DFT results

gas-phase reaction Ti(C5Me5)(OMe)3 + NH3 → Ti(C5Me5)(NH2)(OMe)2 + MeOH / ωB97M(2)//PBE0-D3(BJ) (remark: not checked against measurements; the saddle lies below the separated products; the barrier from the reactants' complex may be much higher) / one-step barrier height in enthalpy at 298 K with respect to the free reactants: 55.9 kJ mol⁻¹
gas-phase oxidative addition Ir(C2H4)Cp + NH3 → IrH(C2H4)(NH2)Cp / ωB97M-V//ωB97X-D3(BJ) (remark: this method missed its lab check on activation energies) / enthalpy barrier at 298 K with respect to the free reactants on the singlet potential energy surface: -6.6 kJ mol⁻¹